First-principles data

HSE06 gives chromium incorporated on the tungsten sublattice (4-fold site) in La2 O12 W3 (space group C2/c) (1 out of 6) a unit-cell edge length a of 7.953 Å, a unit-cell edge length b of 11.96 Å, a c-axis lattice parameter of 11.50 Å, a mean distance between the dopant and its 4 nearest neighbours of 1.630 Å and a volume change per atom of -0.762 %. AM05 predicts that the (10-10) surface of WNi2 (space group P6/mmm) (3.5 Å film) has a work function Φ of 4.71 eV. r²SCAN+rVV10 gives the (110) surface of VNiGa (space group I4mm) (11.3 Å film) a work function Φ of 4.56 eV. mTASK predicts that a freestanding sheet of Rh1 S3 Sb1 (space group P2_1/m) (2-layer slab) has an IP of 4.80 eV.